| Formula | Symmetry | Functional | Result |
|---|---|---|---|
| VTaP | Pnma, no. 62 | r2SCAN meta-GGA | 450 nm reflectance 51 %; 550 nm reflectance 55 %; 633 nm reflectance 57 %; 650 nm reflectance 57 % |
| Cu₂AgAsTe₄ | I4̄2m, no. 121 | r2SCAN+rVV10 | Ag 4d projected DOS at the Fermi level (states/eV per Ag atom) 0.041; Cu 3d projected DOS at the Fermi level (states/eV per Cu atom) 0.094; As 4s projected DOS at the Fermi level (states/eV per As atom) 0.064; As 4p projected DOS at the Fermi level (states/eV per As atom) 0.032; Te 5s projected DOS at the Fermi level (states/eV per Te atom) 0.004; Te 5p projected DOS at the Fermi level (states/eV per Te atom) 0.20 |
| AlGa₄Zn₄ | I4/mmm, no. 139 | r2SCAN meta-GGA | average Bader charge of Zn 0.02 e; average Bader charge of Ga -0.21 e; average Bader charge of Al 0.74 e |
| Pt₂SbTe₃ | P3̄m1, no. 164 | r2SCAN+rVV10 | Re(ε) at 633 nm -1.9; ε″(633 nm) 24 |
| NiLa₂N | Cmcm, no. 63 | r2SCAN meta-GGA | 450 nm reflectance 44 %; 550 nm reflectance 48 %; 633 nm reflectance 48 %; 650 nm reflectance 48 % |
| RuHoB₄ | Pbam, no. 55 | r2SCAN meta-GGA | Ho 5d projected DOS at the Fermi level (states/eV per Ho atom) 0.11; Ru 4d projected DOS at the Fermi level (states/eV per Ru atom) 0.38; B 2p projected DOS at the Fermi level (states/eV per B atom) 0.071 |
| Mg4Pd5Sn6 | R3m | r2SCAN meta-GGA | imaginary part of the interband dielectric function at 0.5 eV 89; imaginary part of the interband dielectric function at 0.75 eV 36; imaginary part of the interband dielectric function at 1 eV 20; imaginary part of the interband dielectric function at 1.25 eV 13; imaginary part of the interband dielectric function at 1.5 eV 8.9; imaginary part of the interband dielectric function at 2 eV 7.8 |
| PtTe₂F | C2/m, no. 12 | r2SCAN+rVV10 | electron effective mass along [001] 0.12 m_0; electron effective mass me* along the b direction 0.72 m_0; electron effective mass perpendicular to the bc plane 5.7 m_0 |
| PdBa₃Te₂O₉ | P3̄m1, no. 164 | r2SCAN meta-GGA | Ba 5d projected DOS at the Fermi level (states/eV per Ba atom) 0.001; Pd 4d projected DOS at the Fermi level (states/eV per Pd atom) 0.19; Te 5s projected DOS at the Fermi level (states/eV per Te atom) 0.024; Te 5p projected DOS at the Fermi level (states/eV per Te atom) 0.019; O 2p projected DOS at the Fermi level (states/eV per O atom) 0.014 |
| InLaBa | P4/nmm, no. 129 | r2SCAN meta-GGA | In 5s electron count per atom (filled states) 1.4; occupied In 5s band center relative to the Fermi level -5.02 eV; In 5p electron count per atom (filled states) 2.8; occupied In 5p band center relative to the Fermi level -0.90 eV |
| Sn₂AlPd₄Ca | R3̄m, no. 166 | r2SCAN meta-GGA | Sn 5p electron count per atom (filled states) 2.9; occupied Sn 5p band center relative to the Fermi level -3.31 eV |
| Cs3CeAc2O6 | C2/m | r2SCAN+U | Ce local moment 0.93 μB |